Calculated properties

P on Bi's site in BiSbTe3 [P2/m] (an ordered alloy) was studied in r2SCAN+rVV10 with HSE06 band edges (remark: this method missed its lab check), where its only stable charge state equals 0.00 e.
Within HSE06 hybrid DFT, potassium at an interstitial site in zinc telluride ZnTe (remark: the carriers may be the host's own; a lower state may be missing; a further charge may be stable; this method missed its lab check) is found to have an only stable charge state of 1 e.
Within DD-RSH-CAM, Rh on Sb's site in rhombohedral Sb2Te3 [R-3m] (remark: this method missed its lab check) is found to have an only stable charge state of 0.00 e.
Within HSE06 hybrid DFT, Zn on Mg's site in Mg3CdTe4 [P-43m] (an ordered alloy) is found to have an only stable charge state of 0.00 e.